Compound & Space group & Case & Theory & Effective mass of electrons [m0] \\
\hline
C$_2$H$_4$N$_4$ & #14 & P = 0.5 GPa & LDA & 1.18 \\